First-principles data

aqueous [GeF3]⁻ ion, trigonal pyramidal, singlet by B3LYP-D4/C-PCM with no outer waters => bond length from Ge to F 1.874 Å